Simulation summary

## cubic copper (space group #225), Zn_Cu-N_i pair, supercell of 108 sites, pair distance 1.99 Å, 4 shared host neighbours, N with 5 neighbouring Cu
r2SCAN meta-GGA results
relaxation volume difference ΔΩ_rel (pair minus sum of isolated defects): 0.1 Å^3
largest shift in position of any host atom: 0.14 Å
Zn Bader charge: 0.46 e
d_min(Zn-Cu): 2.45 Å
Zn off-site displacement: 0.19 Å
N Bader charge: -1.26 e